Calculated properties

Task: estimate the r2SCAN+rVV10 result for a film of CrGeTe<sub>3</sub>(0001) on Si(111).
Answer: shortest film–substrate distance 3.26 Å

Q: What does r2SCAN+rVV10 give for P63/mmc Ti2AlC(0001) on F-43m InP(110), fit 3?
A: The shortest film–substrate distance is 2.41 Å and the interface dipole (ID) is 0.439 eV.

Task: estimate the r2SCAN+rVV10 result for a film of CdZnTe<sub>2</sub>(100) [zincblende (110)] on cubic C(110).
Answer: shortest film–substrate distance 2.02 Å

Q: What does r2SCAN+rVV10 give for P6/mmm YB2(11-20) on Fd-3m MgAl2O4(110)?
A: The shortest film–substrate distance is 1.49 Å and the interface dipole (ID) is -0.275 eV.

Task: estimate the r2SCAN+rVV10 result for Fm-3m Ag(100) on 4H SiC(10-10).
Answer: shortest film–substrate distance 2.19 Å and interface dipole (ID) -0.847 eV

Q: What does r2SCAN+rVV10 give for a film of NdGa<sub>2</sub>(0001) on La<sub>2</sub>Zr<sub>2</sub>O<sub>7</sub>(110)?
A: The shortest film–substrate distance is 2.26 Å and the interface dipole (ID) is 0.437 eV.

Q: What does r2SCAN+rVV10 give for P4/mmm MnPd(101) on C2/c CaAl4O7(100)?
A: The shortest film–substrate distance is 1.96 Å and the interface dipole (ID) is 2.20 eV.

Q: What does r2SCAN+rVV10 give for a film of In(101) on tetragonal PbTiO<sub>3</sub>(100)?
A: The shortest film–substrate distance is 2.44 Å and the interface dipole (ID) is 0.336 eV.

Task: estimate the r2SCAN+rVV10 result for a film of PtIn<sub>2</sub>(110) on GeF<sub>2</sub>(011).
Answer: shortest film–substrate distance 2.42 Å and interface dipole (ID) 0.0585 eV

Q: What does r2SCAN+rVV10 give for a film of Pm(0001) on BeO(11-20)?
A: The shortest film–substrate distance is 2.39 Å and the interface dipole (ID) is 0.206 eV.

Task: estimate the r2SCAN+rVV10 result for a film of hexagonal La(0001) on YScO<sub>3</sub>(110).
Answer: shortest film–substrate distance 2.27 Å and interface dipole (ID) 1.97 eV

Task: estimate the r2SCAN+rVV10 result for a film of VIr<sub>3</sub>(110) on ZnSe<sub>2</sub>(110).
Answer: shortest film–substrate distance 2.37 Å and interface dipole (ID) -1.04 eV

Q: What does r2SCAN+rVV10 give for a film of Ta<sub>4</sub>AlC<sub>3</sub>(0001) on BaSe(100)?
A: The shortest film–substrate distance is 2.69 Å and the interface dipole (ID) is 2.80 eV.

Task: estimate the r2SCAN+rVV10 result for a film of Nb<sub>3</sub>Ge(110) on c-BN(110).
Answer: shortest film–substrate distance 2.12 Å and interface dipole (ID) -1.45 eV

Task: estimate the r2SCAN+rVV10 result for a film of ScAl<sub>3</sub>(100) on ScPO<sub>4</sub>(110).
Answer: shortest film–substrate distance 2.13 Å and interface dipole (ID) -0.438 eV

Q: What does r2SCAN+rVV10 give for I4/mcm Hf2Ge(211) on P2/c MgWO4(010)?
A: The shortest film–substrate distance is 2.06 Å and the interface dipole (ID) is 0.732 eV.

Q: What does r2SCAN+rVV10 give for a film of MgAu(110) on Sr<sub>2</sub>Nb<sub>2</sub>O<sub>7</sub>(010)?
A: The shortest film–substrate distance is 2.01 Å and the interface dipole (ID) is 0.631 eV.

Task: estimate the r2SCAN+rVV10 result for Fm-3m Au(100) on I-42m Cu2ZnGeSe4(001), fit 2.
Answer: shortest film–substrate distance 2.64 Å and interface dipole (ID) 0.684 eV

Task: estimate the r2SCAN+rVV10 result for a film of PtTe(0001) on SrS<sub>2</sub>(112).
Answer: shortest film–substrate distance 3.09 Å and interface dipole (ID) 0.719 eV

Q: What does r2SCAN+rVV10 give for P4/mcc NbTe4(100) on Immm Na2PtO2(010)?
A: The shortest film–substrate distance is 2.75 Å and the interface dipole (ID) is 1.41 eV.

Task: estimate the r2SCAN+rVV10 result for a film of YGa<sub>2</sub>(0001) on CdCN<sub>2</sub>(01-12).
Answer: shortest film–substrate distance 2.33 Å and interface dipole (ID) 0.439 eV

Q: What does r2SCAN+rVV10 give for a film of PrMg<sub>2</sub>(110) on ferroelectric orthorhombic ZrO<sub>2</sub>(110)?
A: The shortest film–substrate distance is 2.02 Å and the interface dipole (ID) is 0.734 eV.

Task: estimate the r2SCAN+rVV10 result for a film of LaSn<sub>3</sub>(100) on Ba<sub>3</sub>In<sub>2</sub>O<sub>6</sub>(001).
Answer: shortest film–substrate distance 2.24 Å and interface dipole (ID) 0.727 eV

Task: estimate the r2SCAN+rVV10 result for a film of AlB2-type YSi<sub>2</sub>(10-11) on AlInN<sub>2</sub>(010) [wurtzite (10-10)].
Answer: shortest film–substrate distance 1.77 Å and interface dipole (ID) 0.265 eV